TASK gives V_S + F near the interface of amorphous HfO2 on single-layer MoS2 (1.5 Å from interface 1 in monolayer MoS2) (remark: one site in one model; one charge is only metastable; the same calculation in HSE06 missed its lab check) a (0/-1) charge transition level above the VBM of monolayer MoS2 of 2.02 eV and a (-1/-2) charge transition level above the VBM of monolayer MoS2 of 2.45 eV.
HISS predicts that a near-interface Mo vacancy in the amorphous SiO2/monolayer MoS2 stack (3.1 Å into monolayer MoS2 from interface 1, site bonded to 6 S) (remark: one site in one model; a broken-symmetry spin state; the same calculation in HSE06 missed its lab check) has a (+1/0) charge transition level above the VBM of monolayer MoS2 of 0.05 eV.
r2SCAN+rVV10 predicts that V_O + N near the interface of amorphous Al2O3 on single-layer MoS2 (d_int = 1.5 Å (in a-Al2O3, from interface #1)) (remark: one site in one model; the glass itself may hold the carrier; includes a wider rearrangement of the stack; its depth differs with its charge; the same calculation in HSE06 missed its lab check) has a (+1/0) charge transition level above the VBM of monolayer MoS2 of 0.80 eV.